r²SCAN run on monoclinic Ca2MgRh2Sn3 in Cm finished: shear modulus = 34.8 GPa, Young's modulus = 89.5 GPa, Poisson ratio = 0.29, volumetric mass density = 6.25 g/cc, incompressibility K = 68.7 GPa, universal anisotropy index (5G_V/GR + KV/KR − 6) = 0.61
r²SCAN run on hexagonal Cu3Al in P63/mmc finished: shear modulus = 54.8 GPa, Young's modulus = 147 GPa, Poisson ratio = 0.34, volumetric mass density = 7.49 g/cc, incompressibility K = 152 GPa, universal anisotropy index (5G_V/GR + KV/KR − 6) = 0.50 [lab value: Cu3Al (bcc, Im-3m): Young's modulus 81.4 GPa (polycrystal, 873 K)]
r²SCAN run on tetragonal Nb2Ir2GaBi in I-42d finished: shear modulus = 68.6 GPa, Young's modulus = 182 GPa, Poisson ratio = 0.33, volumetric mass density = 12 g/cc, incompressibility K = 177 GPa, universal anisotropy index (5G_V/GR + KV/KR − 6) = 0.06
r²SCAN run on rhombohedral V5Ga2C3 in R-3m finished: shear modulus = 143 GPa, Young's modulus = 348 GPa, Poisson ratio = 0.22, volumetric mass density = 6.38 g/cc, incompressibility K = 204 GPa, universal anisotropy index (5G_V/GR + KV/KR − 6) = 0.11
r²SCAN run on orthorhombic Y3Ni3Al in Cmcm finished: shear modulus = 22.9 GPa, Young's modulus = 63.3 GPa, Poisson ratio = 0.38, volumetric mass density = 5.82 g/cc, incompressibility K = 88.2 GPa, universal anisotropy index (5G_V/GR + KV/KR − 6) = 0.75
r²SCAN run on MgNi3In2 in Cmmm finished: shear modulus = 45.6 GPa, Young's modulus = 122 GPa, Poisson ratio = 0.33, volumetric mass density = 8.12 g/cc, incompressibility K = 122 GPa, universal anisotropy index (5G_V/GR + KV/KR − 6) = 3.2
r²SCAN run on orthorhombic FeIr5Al6 in Cmmm finished: shear modulus = 146 GPa, Young's modulus = 365 GPa, Poisson ratio = 0.25, volumetric mass density = 12.5 g/cc, incompressibility K = 244 GPa, universal anisotropy index (5G_V/GR + KV/KR − 6) = 0.00
r²SCAN run on orthorhombic ScPdP in Pnma finished: shear modulus = 74.9 GPa, Young's modulus = 192 GPa, Poisson ratio = 0.28, volumetric mass density = 6.40 g/cc, incompressibility K = 145 GPa, universal anisotropy index (5G_V/GR + KV/KR − 6) = 0.13
r2SCAN+U run on monoclinic MnGa4O8 in C2/m finished: shear modulus = 79.5 GPa, Young's modulus = 206 GPa, Poisson ratio = 0.29, volumetric mass density = 5.43 g/cc, incompressibility K = 157 GPa, universal anisotropy index (5G_V/GR + KV/KR − 6) = 0.79
r²SCAN run on orthorhombic Zr3SnN in Cmcm finished: shear modulus = 70.3 GPa, Young's modulus = 181 GPa, Poisson ratio = 0.29, volumetric mass density = 7.35 g/cc, incompressibility K = 141 GPa, universal anisotropy index (5G_V/GR + KV/KR − 6) = 0.93
r²SCAN run on hexagonal BaNi3Ga2 in P6/mmm finished: shear modulus = 44.8 GPa, Young's modulus = 117 GPa, Poisson ratio = 0.30, volumetric mass density = 7.58 g/cc, incompressibility K = 97.5 GPa, universal anisotropy index (5G_V/GR + KV/KR − 6) = 0.08
r2SCAN+rVV10 run on cubic Na3SbSe4 in I-43m finished: shear modulus = 6.4 GPa, Young's modulus = 17.8 GPa, Poisson ratio = 0.38, volumetric mass density = 4.11 g/cc, incompressibility K = 24.2 GPa, universal anisotropy index (5G_V/GR + KV/KR − 6) = 1.2
r2SCAN+rVV10 run on orthorhombic Sr3AlP3 in Cmce finished: shear modulus = 29.1 GPa, Young's modulus = 73.8 GPa, Poisson ratio = 0.27, volumetric mass density = 3.43 g/cc, incompressibility K = 53.3 GPa, universal anisotropy index (5G_V/GR + KV/KR − 6) = 0.15
r²SCAN run on orthorhombic Sc3WB7 in Cmcm finished: shear modulus = 189 GPa, Young's modulus = 433 GPa, Poisson ratio = 0.15, volumetric mass density = 5.72 g/cc, incompressibility K = 203 GPa, universal anisotropy index (5G_V/GR + KV/KR − 6) = 0.15
r²SCAN run on RbCd(CO3)F in P-6c2 finished: shear modulus = 19.1 GPa, Young's modulus = 50.7 GPa, Poisson ratio = 0.33, volumetric mass density = 4.29 g/cc, incompressibility K = 48.4 GPa, universal anisotropy index (5G_V/GR + KV/KR − 6) = 0.32
r2SCAN+rVV10 run on triclinic C24H22O4 in P-1 finished: shear modulus = 5.8 GPa, Young's modulus = 15.3 GPa, Poisson ratio = 0.33, volumetric mass density = 1.43 g/cc, incompressibility K = 11.9 GPa, universal anisotropy index (5G_V/GR + KV/KR − 6) = 14
r²SCAN run on cubic HoRh3C in Pm-3m finished: shear modulus = 85.0 GPa, Young's modulus = 226 GPa, Poisson ratio = 0.33, volumetric mass density = 11.4 g/cc, incompressibility K = 218 GPa, universal anisotropy index (5G_V/GR + KV/KR − 6) = 0.01
r²SCAN run on tetragonal BaIrZn2In in P4/mmm finished: shear modulus = 29.4 GPa, Young's modulus = 78.0 GPa, Poisson ratio = 0.32, volumetric mass density = 7.69 g/cc, incompressibility K = 73.8 GPa, universal anisotropy index (5G_V/GR + KV/KR − 6) = 10
r²SCAN run on rhombohedral LaGaN in R-3m finished: shear modulus = 52.2 GPa, Young's modulus = 132 GPa, Poisson ratio = 0.27, volumetric mass density = 6.39 g/cc, incompressibility K = 95.3 GPa, universal anisotropy index (5G_V/GR + KV/KR − 6) = 0.81
r²SCAN run on FeCoAl2 in Pmma finished: shear modulus = 97.3 GPa, Young's modulus = 236 GPa, Poisson ratio = 0.21, volumetric mass density = 5.94 g/cc, incompressibility K = 138 GPa, universal anisotropy index (5G_V/GR + KV/KR − 6) = 1.2
r²SCAN run on monoclinic Ca2Pd2Ag3 in C2/m finished: shear modulus = 23.1 GPa, Young's modulus = 62.4 GPa, Poisson ratio = 0.35, volumetric mass density = 7.06 g/cc, incompressibility K = 70.6 GPa, universal anisotropy index (5G_V/GR + KV/KR − 6) = 1.3
r²SCAN run on orthorhombic BaAu4Si2 in Cmmm finished: shear modulus = 33.0 GPa, Young's modulus = 86.8 GPa, Poisson ratio = 0.31, volumetric mass density = 11.4 g/cc, incompressibility K = 76.9 GPa, universal anisotropy index (5G_V/GR + KV/KR − 6) = 0.78
r²SCAN run on Rb2PtH4 in P42/mnm finished: shear modulus = 7.0 GPa, Young's modulus = 18.4 GPa, Poisson ratio = 0.31, volumetric mass density = 4.24 g/cc, incompressibility K = 15.6 GPa, universal anisotropy index (5G_V/GR + KV/KR − 6) = 0.09
r2SCAN+U run on MnPtHfO6 in P42nm finished: shear modulus = 93.9 GPa, Young's modulus = 249 GPa, Poisson ratio = 0.32, volumetric mass density = 8.86 g/cc, incompressibility K = 235 GPa, universal anisotropy index (5G_V/GR + KV/KR − 6) = 2.8
r²SCAN run on orthorhombic Y2RhB10 in Pbam finished: shear modulus = 114 GPa, Young's modulus = 286 GPa, Poisson ratio = 0.26, volumetric mass density = 4.86 g/cc, incompressibility K = 195 GPa, universal anisotropy index (5G_V/GR + KV/KR − 6) = 1.4
r²SCAN run on Sr5Ag2 in C2/c finished: shear modulus = 6.6 GPa, Young's modulus = 17.7 GPa, Poisson ratio = 0.34, volumetric mass density = 3.74 g/cc, incompressibility K = 17.8 GPa, universal anisotropy index (5G_V/GR + KV/KR − 6) = 2.7
r2SCAN+rVV10 run on rhombohedral Y2BiSb in R-3m finished: shear modulus = 38.9 GPa, Young's modulus = 96.7 GPa, Poisson ratio = 0.24, volumetric mass density = 6.96 g/cc, incompressibility K = 63.0 GPa, universal anisotropy index (5G_V/GR + KV/KR − 6) = 1.1
r2SCAN+U+rVV10 run on monoclinic C4H8MnN2O6 in C2/c finished: shear modulus = 9.7 GPa, Young's modulus = 25.3 GPa, Poisson ratio = 0.31, volumetric mass density = 1.91 g/cc, incompressibility K = 15.8 GPa, universal anisotropy index (5G_V/GR + KV/KR − 6) = 4.6
r²SCAN run on rhombohedral CaY2Ni9 in R3m finished: shear modulus = 58.3 GPa, Young's modulus = 153 GPa, Poisson ratio = 0.31, volumetric mass density = 7.33 g/cc, incompressibility K = 135 GPa, universal anisotropy index (5G_V/GR + KV/KR − 6) = 0.23
r²SCAN run on trigonal EuMn2As2 in P-3m1 finished: shear modulus = 40.9 GPa, Young's modulus = 98.8 GPa, Poisson ratio = 0.21, volumetric mass density = 6.16 g/cc, incompressibility K = 56.5 GPa, universal anisotropy index (5G_V/GR + KV/KR − 6) = 0.26
r²SCAN run on tetragonal HfTa2Al4 in I4/mmm finished: shear modulus = 98.3 GPa, Young's modulus = 241 GPa, Poisson ratio = 0.23, volumetric mass density = 8.92 g/cc, incompressibility K = 148 GPa, universal anisotropy index (5G_V/GR + KV/KR − 6) = 0.22
r2SCAN+rVV10 run on rhombohedral LaYTe2 in R3m finished: shear modulus = 32.7 GPa, Young's modulus = 83.5 GPa, Poisson ratio = 0.28, volumetric mass density = 6.37 g/cc, incompressibility K = 61.9 GPa, universal anisotropy index (5G_V/GR + KV/KR − 6) = 1.1